Calculated properties

When Ca₄SnTe₅ in R-3m is calculated with HSE, the calculated min. direct gap is 2.00 eV.